First-principles data

Compound  Symmetry  System  Theory  Thermoelectric power from AMSET for 10¹⁹ holes/cm³ at 600 K [μV/K]  AMSET power factor S²σ at optimal hole doping at 600 K [μW/(cm K²)]  p-type PF_max (AMSET, best axis, 600 K) [μW/(cm K²)]  p-type power factor anisotropy at 600 K (AMSET, best-axis peak over worst-axis value at the same doping)  ZT_max (p-type, T = 600 K, κ$_{ph}$ assumed)
monoclinic MgCd$_2$ZnSb$_4$  Pc, no. 7  temperature: 600, bands: hse06, carriers: holes, doping: 19  AMSET without the carriers' screening of phonons (r2SCAN's bands fitted to HSE06's, with spin-orbit coupling)  257  14.4  19.9  2.0  0.56
Ag2ZnTiTe4  I-42m  temperature: 600, bands: hse06, carriers: holes, doping: 19  AMSET without the carriers' screening of phonons (r2SCAN's bands fitted to HSE06's, with spin-orbit coupling)  426  11.1  16.5  49.9  0.53
cubic CdTe$_2$  Pa$\bar{3}$, no. 205  temperature: 600, bands: hse06, carriers: holes, doping: 19  AMSET without the carriers' screening of phonons (r2SCAN's bands fitted to HSE06's, with spin-orbit coupling)  399  24.9  24.9  1.0  0.86
rhombohedral YBiTe$_3$  R$\bar{3}$m, no. 166  temperature: 600, bands: hse06, carriers: holes, doping: 19  AMSET without the carriers' screening of phonons (r2SCAN's bands fitted to HSE06's, with spin-orbit coupling)  106  5.5  8.1  19.6  0.27